Calculated properties

* amorphous HfO2 on amorphous InGaZn4O7, added Si atom (bonded to 4 O at 1.61 to 1.70 Å; 2.3 Å into the amorphous InGaZn4O7 from the interface) at Si on Zn's site with added H (charge +3; 3.7 Å into the amorphous InGaZn4O7 from the interface) in a stack: r2SCAN ΔSCF on HSE06 geometries (remark: atoms' shifts narrowly missed their lab check; one small model of the interface; includes a wider rearrangement of the stack) Si 2p core-level binding energy referenced to the a-InGaZn4O7 VBM (calibrated against one experimental line) 101.43 eV
* rutile SnO2 (P42/mnm), Ca on Sn's site, net spin 3 μB at charge +1 and 2 μB at charge 0: DD-r2SCAN (remark: the spin is unsure; from an extrapolated curve; such barriers missed their lab check, and real ones can be far lower) classical electron capture barrier at charge +1 from the configuration coordinate diagram 0.54 eV, Marcus activation energy for electron capture by the defect in charge state +1 0.65 eV, ΔEb for hole capture, q = 0 (classical, from potential energy curves along the configuration coordinate) 0.01 eV, Marcus hole-capture barrier, q = 0 0.02 eV
* a single Ti adatom on Ni(111) under 1.5% of biaxial tension: transition-state theory on r2SCAN+rVV10 with RPBE's prefactor (remark: not checked against measurements) jump rate per path along the easiest diffusion direction at 25 °C 1.6e+10 s⁻¹, jump rate per path along the easiest diffusion direction at 100 °C 4.5e+10 s⁻¹
* otherwise clean AlN(11-20), reaction H2O(g) + H* → OH* + H2(g) (exchange with a surface group; the molecule's H atom bonds to the surface group's H atom, and the rest of the molecule stays on the surface) at a surface Al atom, 1.07 nm² cell: HSE06-D3(BJ)//r2SCAN+rVV10 (remark: its k-points omit Γ, so the gap may be too wide; the saddle may be that of another motion) calculated gap between the highest occupied and lowest unoccupied levels of the thin slab at the transition state (surface states included) 3.67 eV
* amorphous Ga-Zn oxide (Ga:Zn = 1:2), O atom (bonded to 1 Ga and 3 Zn at 1.87 to 2.06 Å) (the higher in coupling of 2 such), defect-free, quenched sample 6: HSE06 on r2SCAN geometries (remark: such values missed their lab check; a learned potential made the glass) C_Q (e²qQ/h) of ¹⁷O 3.17 MHz
* OH-terminated SiO2(101) (α-cristobalite, single silanols, 4.9 OH nm⁻²), etch step (*O)3SiF + H2O(g) → (*O)2SiF(OH) + *OH (H2O breaking the Si-O back bond; biaxially strained by +4%), cell area 1.76 nm²: transition-state theory on HSE06-D3(BJ)//r2SCAN+rVV10 with a CCSD(T) cluster correction (remark: r2SCAN+rVV10 missed its lab check on barriers; a higher saddle may lie on the way; the reference surface relaxed to a lower form) log10 of the rate of passage through the TS in s⁻¹ per free site from the gas-phase reactant at 1 Torr and 25 °C -16.7, log10 of the rate of passage through the TS in s⁻¹ per free site from the gas-phase reactant at 1 Torr and 250 °C -8.7, log10 of the rate of passage through the TS in s⁻¹ per free site from the gas-phase reactant at 1 Torr and 600 °C -4.3, decadic logarithm of the barrier-crossing rate constant in s⁻¹ from the adsorbed state at 25 °C -16.3, decadic logarithm of the barrier-crossing rate constant in s⁻¹ from the adsorbed state at 250 °C -4.0, decadic logarithm of the barrier-crossing rate constant in s⁻¹ from the adsorbed state at 600 °C 2.5
* gallium zinc oxide (amorphous, 1 Ga per 5 Zn), Zn atom (bonded to 4 O and 1 H; to 4 O without the defect; 1.88 Å from the defect) at an O vacancy with one H 2.8 Å away (charge -1; as H on metal; the missing O was bonded to 1 Ga and 2 Zn; the metals nearest to the vacant site are Zn at 1.5 Å, Ga at 1.6 Å, Zn at 1.9 Å, Zn at 3.2 Å and Zn at 3.5 Å): LAK on r2SCAN geometries (remark: such values missed their lab check; a learned potential made the glass; metals trap two of the electrons, and in HSE06 such forms are almost never as stable as charge +1) C_Q(⁶⁷Zn) -9.8 MHz
* single Zn adatom at a square-microfacet (A-type) step on the Re(0001) surface: r2SCAN+rVV10 dNN(Re) at the step foot 2.62 Å, atoms-in-molecules (Bader) charge at the step foot 0.10 e, Hirshfeld spin moment, absolute value, at the step's foot 0.00 μ_B
* free-standing Hf0.5Zr0.5O2 slab (parent phase: polar orthorhombic Pca21, orientation: (001), cation layers: 6), polar axis c, Hf and Zr in alternate planes, with 1 × (O replaced by N on the positive face and H⁺ added on the negative face) per 26 Å² cell: r2SCAN+rVV10 (remark: not checked against measurements) magnitude of the cation off-centring relative to the anions, parallel to the surface, at the centre of the film 0.012 Å
* gaseous InCl2(NMe2), name: dichloro(dimethylamido)indium: G0W0@ωB97X-D3(BJ)//ωB97X-D3(BJ) binding energy of occupied level 1, counted from the highest, with levels of like energy grouped 8.8 eV
* α-quartz germanium dioxide (P3_121), Al_Ge–N_O, charge +1, C1 symmetry, local vibrational mode: the 4th highest of 5 found about its light atoms, in a phonon gap: r²SCAN proportion of the vibrational mode's kinetic energy localised on the nitrogen of the defect 0.33, fraction of the mode's kinetic energy on one O atom 1.34 Å from the defect N atom 0.16, fraction of the mode's kinetic energy on one Al atom 1.98 Å from the defect N atom 0.08, squared amplitude of the normalized mass-weighted eigenvector on a nearby O atom (larger value of 2 such atoms) 0.07, fraction of the mode's kinetic energy on a nearby O atom (smaller contribution of 2 such atoms) 0.06, fraction of the mode's kinetic energy on a Ge atom 1.93 Å from the defect's N atom 0.04
* gallium zinc oxide (amorphous, 1 Ga per 1 Zn), O atom (of a hydroxyl; neighbours Ga at 1.98 Å (which has 5 O), Zn at 1.98 Å (4 O), Zn at 2.00 Å (4 O); H at 1.019 Å; 1.02 Å from the defect) at interstitial H (charge +1; as a hydroxyl; nearest metals Zn at 2.3 Å, Ga at 2.3 Å, Zn at 2.4 Å, Ga at 2.6 Å and Ga at 2.6 Å): LAK with a full core hole on r2SCAN geometries (remark: such values missed their lab check; a learned potential made the glass) O K-edge NEXAFS onset shift referenced to the same atom without the defect 1.82 eV, O K-edge XANES centroid shift (same atom, with defect minus without) 1.22 eV